DFT results

Formula; Symmetry; Theory; Surface selenium vacancy formation energy [eV]
SiSe; Cmc21, no. 36; r2SCAN+rVV10; 2.32
Ge4Se9; Pca21, no. 29; r2SCAN+D4; -0.04